Computed values

r2SCAN run on the (31-42) twin boundary in hcp Os finished: shortest Os-Os distance = 2.41 Å